Calculated properties

r2SCAN+rVV10 run on tetragonal WSi2(110)/L12 ScRh3(100) interface finished: work of separation = 5.10 J/m², shortest distance across = 2.26 Å, contact potential = -0.632 eV
r2SCAN+rVV10 run on rock-salt NdTe(100)/hexagonal WS2(0001) interface (remark: this method failed a lab check: work of separation) finished: work of separation = 0.471 J/m²
r2SCAN+rVV10 run on I4/mmm In(001) on Cmcm NiB(010) finished: work of separation = 1.86 J/m², shortest distance across = 2.53 Å, contact potential = -1.13 eV
r2SCAN+rVV10 run on zinc-blende ZnTe(110)/cubic PbS(100) interface, coincidence cell 2 finished: work of separation = 0.392 J/m², shortest distance across = 2.39 Å, interface dipole = 1.09 eV